Simulation summary

- Be2ZnTe3 [#9]: hybrid DFT (HSE06) minimum distance between any two atoms 2.430 Å
- Zr2IrZn [#11]: DFT (r2SCAN) minimum distance between any two atoms 2.685 Å
- La4N2SSe2 [#12]: DFT (r2SCAN) minimum distance between any two atoms 2.199 Å
- Ti3Al7 [C2/m]: DFT (r2SCAN) minimum distance between any two atoms 2.714 Å
- SrCeI4 [#15]: DFT (PBEsol) minimum distance between any two atoms 3.241 Å
- CdSnAsSb [Cc]: DFT (r2SCAN) minimum distance between any two atoms 2.643 Å
- AuCoS2 [#13]: DFT (r2SCAN) minimum distance between any two atoms 2.221 Å
- Fe3Ni8 [#12]: DFT (r2SCAN) minimum distance between any two atoms 2.459 Å
- Sc2Te3 (scandium(III) telluride) [#11]: hybrid DFT (HSE06) minimum distance between any two atoms 2.827 Å
- Ba2Cu2HfS5 [#12]: DFT (r2SCAN) minimum distance between any two atoms 2.305 Å
- Ag2Cu3Al [#10]: DFT (r2SCAN) minimum distance between any two atoms 2.512 Å
- HgZn2Te3 [Cc]: hybrid DFT (HSE06) minimum distance between any two atoms 2.656 Å
- CaZnP [#12]: DFT (r2SCAN) minimum distance between any two atoms 2.474 Å
- GdNbO4 [C2/c]: DFT (PBEsol) minimum distance between any two atoms 1.854 Å
- Fr2Zn2Te3 [#12]: hybrid DFT (HSE06) minimum distance between any two atoms 2.629 Å
- PtNiCu6 [C2/m]: DFT (r2SCAN) minimum distance between any two atoms 2.464 Å
- LiVSi2O6 [C2/c]: hybrid DFT (HSE06) minimum distance between any two atoms 1.597 Å
- Ti2CoIn [C2/m]: DFT (r2SCAN) minimum distance between any two atoms 2.357 Å
- Ru2CuAl6 [#12]: DFT (r2SCAN) minimum distance between any two atoms 2.552 Å
- Ca3YHf2As6 [#12]: DFT (r2SCAN) minimum distance between any two atoms 2.740 Å
- Ga3P2As [#12]: DFT (r2SCAN) minimum distance between any two atoms 2.213 Å
- V2W5 [#12]: DFT (r2SCAN) minimum distance between any two atoms 2.676 Å
- AgBi2S3Cl [#11]: DFT (PBEsol) minimum distance between any two atoms 2.601 Å
- LaAu6 [#15]: DFT (r2SCAN) minimum distance between any two atoms 2.773 Å
- PtPd3Ag2 [P21/m]: DFT (r2SCAN) minimum distance between any two atoms 2.769 Å
- FeNi4Al [#12]: DFT (PBEsol) minimum distance between any two atoms 2.446 Å
- V3W6Cr2 [#12]: DFT (r2SCAN) minimum distance between any two atoms 2.406 Å
- Ba2GeNAs [#11]: hybrid DFT (HSE06) minimum distance between any two atoms 1.838 Å
- wolframite-type iron(III) vanadate [#13]: DFT (PBEsol) (remark: not the ground state) minimum distance between any two atoms 1.744 Å
- ScZr2Au6 [#12]: DFT (r2SCAN) minimum distance between any two atoms 2.868 Å
- InGa3N2As2 [#8]: DFT (r2SCAN) minimum distance between any two atoms 1.968 Å
- Mg5VO6 [C2/m]: DFT (r2SCAN) minimum distance between any two atoms 2.075 Å